The reaction O-H* + MoCl5 → O-MoCl4* + HCl at a full inhibitor layer of aniline (bound by aniline + OH* → C6H6N* + H2O; 4.2 per nm²), less one molecule per cell, on a-HfO$_{2}$ slab with 6.7 surface OH per nm² (1.19 nm² periodic slab model) was studied in optB88-vdW//r²SCAN+rVV10 (remark: not checked against measurements; its electronic state is in doubt; one patch of a glass that a learned potential made; other bonds change too), where its energy of the adsorbed products relative to the separated reactants equals -1.26 eV. Within rev-vdW-DF2, the reaction Ti(N(CH3)2)4* → Ti(N(CH3)2)3* + N(CH3)2* on Si-terminated C49-TiSi2(021) (axes a < c < b) (remark: this method puts whole depositions too far uphill) is found to have a reaction energy for separately adsorbed reactants and products of -1.18 eV. Within rev-vdW-DF2, Al(CH$_{3}$)* → Al* + CH$_{3}$* on Ru(10$\bar{1}$1) (remark: this method puts whole depositions too far uphill) is found to have a reaction energy for separately adsorbed reactants and products of -0.19 eV. the reaction SiHF3* → SiF3* + H* on Si-terminated hexagonal MoSi2(10-11) was studied in rev-vdW-DF2 (remark: not checked against measurements), where its reaction energy for separately adsorbed reactants and products equals -0.73 eV. The reaction O-H* + HfCl4 → O-HfCl3* + HCl (first ligand exchange) on hydroxylated bixbyite In$_{2}$O$_{3}$(111) surface with a bridging OH density of 3.4 nm⁻² (1.78 nm² simulation cell) was studied in rev-vdW-DF2//r²SCAN+rVV10 (remark: not checked against measurements; other bonds change too), where its E(separated products) − E(separated reactants) equals -0.67 eV, its reaction energy ΔE, separated reactants → adsorbed products (before desorption) equals -0.93 eV and its desorption energy of the gaseous product equals 0.26 eV. Within RPBE//rev-vdW-DF2, the reaction CH3O* → CH3* + O* on Mo(110) (remark: not checked against measurements) is found to have a reaction energy for separately adsorbed reactants and products of -1.38 eV. Within rev-vdW-DF2, the reaction Ir(cod)(Cp)* → Ir(cod)* + (Cp)* on Ir(111) (cod: 1,5-cyclooctadiene) (remark: this method puts whole depositions too far uphill) is found to have a reaction energy for separately adsorbed reactants and products of -2.90 eV. Within RPBE//rev-vdW-DF2, the reaction cyclo[CH(SiH2)CHCHCHCH]* → cyclo[CH(SiH)CHCHCHCH]* + H* on Ni-terminated δ-Ni2Si(100) (axes b < a < c) (remark: not checked against measurements) is found to have a reaction energy for separately adsorbed reactants and products of 0.06 eV. the surface step N$_{2}$H$_{4}$* + Cl* → NH$_{2}$NH* + HCl* on an Rh(111) slab carrying 6.0 preadsorbed Cl atoms per nm² (periodic surface cell of 1.01 square nanometres) was studied in optB88-vdW//rev-vdW-DF2 (remark: not checked against measurements), where its reaction energy for separately adsorbed reactants and products equals 0.88 eV. the reaction Al(C$_{2}$H$_{5}$)* + H* → Al* + C$_{2}$H$_{6}$* on Al/Ni-terminated NiAl(110) was studied in r²SCAN+rVV10//rev-vdW-DF2 (remark: this method puts whole depositions too far uphill), where its reaction energy for separately adsorbed reactants and products equals 0.88 eV. Within r²SCAN+rVV10//rev-vdW-DF2, the step in which adsorbed TiI$_{2}$ and adsorbed H react to give adsorbed TiI and adsorbed HI on N/Ti-terminated TiN(100) (remark: this method puts whole depositions too far uphill) is found to have a reaction energy for separately adsorbed reactants and products of 2.62 eV. Within optB88-vdW//rev-vdW-DF2, CHNC(CH$_{3}$)NCH* → CHNC(CH$_{3}$)NC* + H* on Al/Co-terminated CoAl(110) (remark: not checked against measurements) is found to have a reaction energy for separately adsorbed reactants and products of -0.45 eV. the reaction Ni(CH2CHCH2)(Cp)* + H* → Ni(Cp)* + CH3CHCH2* on Si-terminated NiSi2(111) was studied in rev-vdW-DF2 (remark: this method puts whole depositions too far uphill), where its reaction energy for separately adsorbed reactants and products equals -1.42 eV. Within r²SCAN+rVV10//rev-vdW-DF2, the reaction SiFCH3* → SiCH3* + F* on Si-terminated NbSi2(10-12) (remark: not checked against measurements) is found to have a reaction energy for separately adsorbed reactants and products of -0.50 eV. The reaction SiMe2(nBu)(NMe2) → SiC8H21N(H)* (in which the surface's O-H bond parts, with what it took from the surface in brackets; SiMe2(nBu)(NMe2) = butyl(dimethylamino)dimethylsilane) on amorphous SiO2 with 4.1 OH per nm² (1.45 nm² cell) was studied in r²SCAN+rVV10 (remark: not checked against measurements; one patch of a glass that a learned potential made; the slab has a lower form), where its energy of the adsorbed products relative to the separated reactants equals -1.52 eV. Within optB88-vdW//r²SCAN+rVV10, the reaction CHO2* → H* + CO2 at a full inhibitor layer of HCOOH (bound by HCOOH → CHO2* + ½ H2; 7.4 per nm²) on bare tungsten(110) (1.48 nm² periodic slab model) (remark: r2SCAN+rVV10 missed its lab check on layers' densities and losses) is found to have an energy of reaction to the adsorbed products of 0.59 eV, a reaction energy with products at infinite separation of 1.89 eV and a desorption energy of the gaseous by-product of 1.30 eV. Within HSE06-D3(BJ)//r²SCAN+rVV10, the reaction [C4H6O2]H* + RuO4 → [C4H6O2]ORuO2(OH)* at a full inhibitor layer of butanoic acid (bound by nPrCOOH + NH2* → C4H7O2* + NH3; 4.3 per nm²), less one molecule per cell, on a-Si$_{3}$N$_{4}$ slab terminated by NH$_{2}$ (4.3 nm⁻²) and NH (4.3 nm⁻²) (1.16 nm² periodic slab model) (remark: not checked against measurements; its edge-sharing tetrahedra may be unusually reactive; one patch of a glass that a learned potential made; the slab has a lower form) is found to have an energy of the adsorbed products relative to the separated reactants of -1.78 eV. Within r²SCAN+rVV10//rev-vdW-DF2, the reaction CH3NH2* → CH3* + NH2* on Al/Ir-terminated IrAl(110) (remark: not checked against measurements) is found to have a reaction energy for separately adsorbed reactants and products of -0.01 eV. Within rev-vdW-DF2 on r²SCAN+rVV10 geometries, the reaction Si-O + HF → Si-F + H-O of one molecule with one Si-O bond in amorphous carbon-doped silicon oxide (SiCOH) with a methyl/Si molar ratio of two thirds (represented by Si$_{27}$C$_{18}$O$_{45}$H$_{54}$) (local geometry of one 1.64 Å bond selected for low product-state energy: target Si linked to 3 O and 1 C, outgoing O to 2 Si with a bridging angle of 134°) (remark: the same calculation in r2SCAN+rVV10 missed its lab check on reaction energies; the glass is a bond-switching model) is found to have a reaction energy relative to the gas-phase molecule and the pristine glass (negative = exothermic) of -0.70 eV. Within rev-vdW-DF2//r²SCAN+rVV10, the reaction Si-H* + Hf(MeCp)2Me(OMe) → Si-OMe* + HfH(MeCp)2Me (Hf(MeCp)2Me(OMe) = methoxo(methyl)bis(methylcyclopentadienyl)hafnium) on Si(100)-(2×1) with two H per dimer, one on each dimer atom (1.18 nm² periodic slab model) (remark: not checked against measurements) is found to have an E(separated products) − E(separated reactants) of 0.67 eV. the reaction CCN* → CN* + C* on Si-terminated Mo3Si(110) was studied in rev-vdW-DF2 (remark: not checked against measurements), where its reaction energy for separately adsorbed reactants and products equals 0.94 eV. the reaction Ni(CH3NC(CH3)NCH2)* → Ni* + CH3NC(CH3)NCH2* on Ni/Si-terminated NiSi(111) was studied in optB88-vdW//rev-vdW-DF2 (remark: this method puts whole depositions too far uphill), where its reaction energy for separately adsorbed reactants and products equals 0.23 eV. Within rev-vdW-DF2//r²SCAN+rVV10, the reaction MoO2Br2 → MoO2Br* + Br* on bare cobalt(0001) (0.84 nm² periodic slab model) (remark: not checked against measurements) is found to have a ΔE$_{rxn}$ (separated reactants → adsorbed products, surface annealed) of -2.87 eV. The reaction [C2H5O]* + Ru(EtCp)2 → EtCp* + [C2H5O]Ru(EtCp) (Ru(EtCp)2 = bis(ethylcyclopentadienyl)ruthenium) at a full inhibitor layer of ethanol (bound by EtOH + OH* → C2H5O* + H2O; 4.5 per nm²), less one molecule per cell, on hydroxylated monoclinic ZrO$_{2}$($\bar{1}$11) with 4.5 bridging OH nm⁻² (1.33 nm² periodic slab model) was studied in rev-vdW-DF2//r²SCAN+rVV10 (remark: not checked against measurements; the separated products may be too high), where its E(separated products) − E(separated reactants) equals 2.95 eV. Within optB88-vdW//rev-vdW-DF2, the reaction CH3CH2CH2CH3* → CH3CH2CH2CH2* + H* on Si-terminated CoSi2(111) (remark: not checked against measurements) is found to have a reaction energy for separately adsorbed reactants and products of 0.04 eV. CH$_{2}$CHCHCH* → CHCHCHCH* + H* on the Al-terminated θ-CuAl$_{2}$(001) surface was studied in optB88-vdW//rev-vdW-DF2 (remark: not checked against measurements), where its reaction energy for separately adsorbed reactants and products equals 0.57 eV.